| Crystal | Symmetry | System | Functional | Remark | Result |
|---|---|---|---|---|---|
| MoO$_2$(C$_2$H$_4$)I(ads) on Mo(110) | - | - | rev-vdW-DF2 | - | Bader charge on the adsorbate (net) -2.61 e; ΔΦ (after minus before adsorption) at one adsorbate per 1.12 nm² -0.79 eV; highest-frequency harmonic mode of the adsorbate 2996 1/cm |
| gaseous PFCl2 | - | name: dichlorofluorophosphine | r2SCAN-D4//ωB97X-D3(BJ) | not checked against measurements | adiabatic ionization potential 9.88 eV; adiabatic electron affinity EA_ad 1.28 eV; first VDE of the corresponding monoanion 3.48 eV |
| amorphous InGaZnO$_4$ (a-InGaZnO$_4$) | - | Ga atom (bonded to 5 O at 1.86 to 2.27 Å), defect-free, melt-quenched sample 7 | LAK on r2SCAN geometries | such values missed their lab check; a learned potential made the glass | ⁷¹Ga quadrupole coupling constant (C_Q) 18.7 MHz |
| NbN | P$\bar{6}$m2, hexagonal | Mo dopant on a Nb site, element-rich limits at μ$_i$ = μ$_i$(pure element) or where a vacancy formation energy reaches zero, other compounds neglected | DFT-r2SCAN | not checked against measurements | dissolution energy of Mo from bulk Mo (Nb-rich) 1.32 eV; dissolution energy of Mo from bulk Mo (N-rich) -1.34 eV |
| beta-Ga$_2$O$_3$ | C2/m, monoclinic | Fe dopant on a Ga site, octahedral Ga site, charge +2, 3 unpaired electrons, no free-carrier scattering, 1e20 defects/cm³ | PBEsol (partly with r2SCAN force constants) + T-matrix and Boltzmann transport | the same calculation in r2SCAN missed its lab check on dopants that give free carriers; leaves out scattering by the defect's spin or reorientation; the change in the bonds probably reaches beyond the atoms calculated; sensitive to a small gap between the defect's levels | mode-averaged phonon scattering rate at 1.5 THz due solely to defect-induced mass disorder 0.019 ns⁻¹; mode-averaged phonon scattering rate at 2 THz due solely to defect-induced mass disorder 0.075 ns⁻¹; mode-averaged phonon scattering rate at 3 THz due solely to defect-induced mass disorder 0.33 ns⁻¹; mode-averaged phonon scattering rate at 4 THz due solely to defect-induced mass disorder 2.7 ns⁻¹; mode-averaged phonon scattering rate at 6 THz due solely to defect-induced mass disorder 3.5 ns⁻¹ |
| wurtzite ZnO | P6$_3$mc, hexagonal | Pt dopant on a Zn site, charge +2, spin 1, about C3v symmetry, nucleus: O with 1 Pt at 2.01 Å and 3 Zn at 2.02 to 2.07 Å, 2.01 Å from the atom with the most spin, mean of 3 alike | r2SCAN on HSE06 geometries | the ground state is unsure | ¹⁷O quadrupole coupling constant -5.25 MHz; site spin magnetisation (Voronoi-cell integration) 0.269 electrons |
| fragmentation of gaseous AlH$_2$(OH)⁺ to AlH(OH)⁺ and a neutral H atom | - | - | ωB97M-V//ωB97X-D3(BJ) | not checked against measurements | dissociation energy at 0 K 0.17 eV |
| a parallel bilayer of CdI2-type ZnCl2 on H-MoTe2 in AbA CaB stacking | - | sites lettered from the bottom, anions in capitals, strained to a common lattice | HSE06 on r2SCAN+rVV10 geometries | not checked against measurements | calculated VBM–CBM gap 1.53 eV |
| a-InGaZnO (In:Ga:Zn = 1:1:2) | - | In atom (bonded to 5 O and 1 H; to 5 O without the defect; 1.87 Å from the defect) at interstitial H (charge -1; as H on metal; nearest metals In at 1.8 Å, In at 1.9 Å, Zn at 2.2 Å, Zn at 2.9 Å and Zn at 3.2 Å) | LAK on r2SCAN geometries | such values missed their lab check, which had only other elements; a learned potential made the glass; usually not the lowest form at this charge; includes a lasting rearrangement of the glass | quadrupole coupling constant C_Q of ¹¹⁵In -121 MHz |
| OH⁻ attack on Si(OH)$_3$-Cl in water leading to Si–Cl cleavage | - | 3 additional explicit water molecules, 1 M etchant, direct pathway without adduct formation | ωB97M-V/SMD//B3LYP-D4 | this method missed its lab check; the change with temperature is unreliable | Gibbs free energy barrier at 80 °C (largest rise from the reactants or any preceding minimum) 35.5 kJ mol⁻¹; log10 of the per-bond transition state theory rate in s⁻¹ at 80 °C in 1 M etchant 7.6 |
| (La, Al) co-substituted perovskite SrTiO$_3$ (1 La on Sr sites and 1 Al on Ti sites per 4 formula units) | - | lowest in energy of the configurations sampled, (110) film biaxially strained by 0%, P1 structure, pseudocubic setting a ≤ b | DFT-PBEsol | not checked against measurements; for one orientation of the dopants | cell length a 3.853 Å; unit-cell dimension b 3.861 Å; lattice parameter c 3.860 Å; V$_{cell}$/Z 57.42 Å^3; mean angle subtended at a shared anion by adjacent octahedral cations 169.3 deg; maximum angular distortion of the unit cell from 90° 0.1 deg |
| MgO | Fm$\bar{3}$m, cubic | pair made of a Na dopant on a Mg site and an O vacancy, lowest-energy structure taken separately for each charge | DFT-r2SCAN | not checked against measurements | defect relaxation volume for q = 0 6.0 Å^3 |
| SiO adsorbed on Al/Co-terminated CoAl(110) | - | - | rev-vdW-DF2 | this method missed its lab check | ΔE$_{ads}$ (negative for stable adsorption) -2.79 eV; energy of formation from H$_2$O(g), SiH$_4$(g) and H$_2$(g) -1.48 eV |
| methylated a-SiO$_2$ slab modeling SiOCH, bearing 2.8 Si-CH$_3$ groups and 1.4 OH groups per nm² | - | SiH3(NSi2H6) adsorbed, 1.45 nm² slab cell, gas phase at 10 Pa | transition-state theory on rev-vdW-DF2//r2SCAN+rVV10 | not checked against measurements; one patch of a glass that a learned potential made; the slab may have a lower form | log10 of the equilibrium fractional coverage by the intact molecule at 250 °C, ignoring reactions -8.3 |
| lone Ir adatom at a step of Ta(110) whose edge runs along a close-packed row | - | - | transition-state theory on RPBE with PBEsol's prefactor | the same calculation in r2SCAN+rVV10 missed its lab check on barriers | adatom jump rate per path on the terrace at 25 °C 0.44 s⁻¹; adatom jump rate per path on the terrace at 100 °C 140 s⁻¹; adatom jump rate per path on the terrace at 250 °C 99000 s⁻¹; adatom jump rate per path on the terrace at 400 °C 3.8e+06 s⁻¹ |
| HfO$_2$:Lu (Pca2₁, 6.25% cation-site substitution, 1.56% of O sites vacant for charge balance) | - | fully relaxed at zero stress, one Hf$_{30}$Lu$_2$O$_{63}$ special quasirandom structure, uniform switching path that exchanges the polar and spacer layers | r2SCAN+rVV10 | - | average anion displacement relative to the cations 0.545 Å; mean effective charge of an anion over its switching displacement -1.94 e |